Calculated properties

(101) Sn4SbPTe4 surface in C2/m / r2SCAN / γ_surf 0.2 J m⁻²
Ca2Se7O16 in P1 / r2SCAN / total magnetic moment per atom 0.0 μB per atom
CrGeMoO6 in P4_2nm / r²SCAN+U / total magnetic moment per atom 0.0 μB per atom
W5Si3Te3Se7S6 in Pm / r²SCAN+rVV10 / V/N 25 A^3/atom